DFT results

Boron incorporated on the carbon sublattice next to boron incorporated on the carbon sublattice in 3C-SiC (3C polytype, charge -1, spin 1/2, about C2v symmetry, nucleus: Si with 3 C at 1.89 to 1.90 Å and 1 B at 1.92 Å, 1.92 Å from the atom with the most spin, mean of 4 alike) was studied in PBEsol on HSE06 geometries, where its net spin on the atom (in its Voronoi cell) equals 0.004 electrons.

A missing aluminum atom next to hafnium incorporated on the aluminum sublattice in theta-Al2O3 (charge +1, spin 3/2, on the Al site with 4 O at a mean 1.77 Å and the Al site with 4 O at a mean 1.77 Å, about Cs symmetry, nucleus: Hf with 6 O at 1.98 to 2.16 Å, part of the defect, 3.41 Å from the atom with the most spin) was studied in HSE06 hybrid DFT (remark: the ground state is unsure), where its net spin on the atom (in its Voronoi cell) equals -0.006 electrons and its net d spin on the atom (in its PAW sphere) equals -0.008 electrons.

Iron incorporated on the gallium sublattice next to cadmium incorporated on the gallium sublattice in GaN (charge -1, spin 5/2, about Cs symmetry, nucleus: Cd with 4 N at 2.17 to 2.19 Å, part of the defect, 3.19 Å from the atom with the most spin) was studied in r2SCAN on HSE06 geometries, where its net spin on the atom (in its Voronoi cell) equals 0.013 electrons.

Within r2SCAN on HSE06 geometries, vanadium incorporated on the indium sublattice in cubic In2O3 (charge 0, spin 1, on the In site with 6 O at a mean 2.19 Å, about C2 symmetry, nucleus: V with 6 O at 2.02 to 2.15 Å, part of the defect and with the most spin) is found to have a net spin on the atom (in its Voronoi cell) of 1.867 electrons.

Within PBEsol on HSE06 geometries, bismuth incorporated on the yttrium sublattice in cubic Y2O3 (charge +1, spin 1/2, on the Y site with 6 O at a mean 2.28 Å, about S6 symmetry, nucleus: Y with 6 O at 2.28 to 2.30 Å, 5.31 Å from the atom with the most spin, mean of 6 alike) (remark: this charge is never the stable one) is found to have a net spin on the atom (in its Voronoi cell) of 0.001 electrons.

An oxygen self-interstitial next to titanium incorporated on the hafnium sublattice in monoclinic HfO2 (P21/c) (charge +1, spin 1/2, about C1 symmetry, nucleus: O with 1 O at 1.36 Å and 3 Hf at 2.17 to 2.75 Å, part of the defect and with the most spin) was studied in r2SCAN on HSE06 geometries, where its net spin on the atom (in its Voronoi cell) equals 0.496 electrons.

Within HSE06 hybrid DFT, yttrium incorporated on the zirconium sublattice next to niobium incorporated on the zirconium sublattice in monoclinic ZrO2 (charge -1, spin 1/2, about C1 symmetry, nucleus: Zr with 7 O at 2.05 to 2.28 Å, 3.42 Å from the atom with the most spin) is found to have a net spin on the atom (in its Voronoi cell) of 0.007 electrons, a net s spin on the atom (in its PAW sphere) of 0.002 electrons and a net d spin on the atom (in its PAW sphere) of 0.005 electrons.

Within PBEsol on HSE06 geometries, fluorine in an interstitial position next to tungsten incorporated on the indium sublattice in InGaZnO4 (P2/m) (Ga and Zn ordered in rows, charge +1, spin 1/2, on the In site with 6 O at a mean 2.19 Å, about Cs symmetry, nucleus: W with 6 O at 1.74 to 2.08 Å, part of the defect and with the most spin) (remark: sensitive to the k-mesh) is found to have a net spin on the atom (in its Voronoi cell) of 0.635 electrons.